Computed values

formula, space group, case, functional, remark, result
octafluoronaphthalene (C10F8), -, "+2.4% uniaxial strain along [010], other dimensions held", rVV10, doubtful, hole mass (harmonic mean over directions) 8.331 m_e
Sr3Al3Ge2TaO14, P321, -, DFT-r2SCAN, -, theoretical band gap 4.8 eV
SrPbBi2, P4/mmm, -, PET-OMAD-S (machine-learned potential), -, bulk modulus 42 GPa
ordered TiIn0.5Ga0.5, P4/mmm, -, DFT-HSE06, -, density of states within about 0.2 eV of the Fermi level 0.370 states/eV per atom; mean Fermi velocity 6.281 10⁵ m/s
Sb3GaS4Te2, Cm, -, DFT-PBEsol, -, density of states within about 0.2 eV of the Fermi level 0.249 states/eV per atom
Ag2HgGeS2Te2, Ama2, -, DFT-r2SCAN, -, energy of formation -0.2 eV/atom
MnCoNi2, Pmmm, "+1.5% biaxial strain in the (001) plane, other dimensions held", DFT-PBEsol, -, mean distance to the nearest neighbour 2.442 Å; shortest distance from Ni to its first shell of neighbours 2.414 Å; longest distance from Ni to its first shell of neighbours 2.526 Å
LuVPO, Pmma, on the lattice of LuVAsO, PBEsol+DMFT, -, largest lasting moment of a d shell in the paramagnet 2.858 μB; largest instantaneous moment of a d shell 3.029 μB
SrCuMnGe2, C2, -, DFT (LDA), not the ground state; doubtful: it includes the strain energy of another functional's geometry, energy relative to the I-4m2 order 0.958 meV/atom
TaNb2W4Cu, R-3m, -, MACE-MPA-0 (machine-learned potential), -, lowest optical phonon at the zone centre (negative if imaginary) 91.18 cm⁻¹
HfZr2S3Se3, Cm, +1.6% biaxial strain in the (001) plane, rev-vdW-DF2, doubtful, mean electron mass 0.65 m_e
C5FeO5, C2/c, +2% biaxial strain in the (001) plane, GW (G0W0 from r²SCAN), -, theoretical band gap 6.4 eV
Mg2Cd2S3Se, Pmm2, -, DFT-r2SCAN, doubtful, hole mass (harmonic mean over directions) 0.522 m_e
BaLa5S8, I-4, -, r²SCAN+SOC, -, energy of formation -2.5 eV/atom
NaAu3ZrTe4, P-42m, -, DFT-HSE06, -, theoretical band gap 1.4 eV
AlPS2Se2, P1, -, DFT-r2SCAN, -, transverse speed of sound in a polycrystal 2.285 km/s; elastic Debye temperature 258.1 K
TaSeS, R3m, R3m order with 25% unlike pairs, r²SCAN+D3(BJ), -, density 7.790 g/cm³; mean distance to the nearest neighbour 2.508 Å; lattice constant a 3.385 Å; lattice constant c 75.26 Å
LiCdBi, Cmcm, -, rev-vdW-DF2, -, volume 24 Å³/atom
MoCu3RuNi3, Aem2, -, DFT-r2SCAN, -, theoretical band gap 0.0 eV
ScSb3Se4TeS, Pm, at 1.5 GPa, TASK, -, theoretical band gap 0.7 eV
Ta2Sb2SO, P-1, -, MACE-MPA-0 (machine-learned potential), without LO-TO splitting, top optical phonon 477 cm-1
Cu2CdSiS2Se2, C2, -, PBE0, -, theoretical band gap 2.6 eV
Rh5Zn4Al, P4/mmm, -, r²SCAN+SOC, -, density of states within about 0.2 eV of the Fermi level 0.466 states/eV per atom
GaAlPBi, Pmn21, -, rev-vdW-DF2, -, density of states within about 0.2 eV of the Fermi level 0.071 states/eV per atom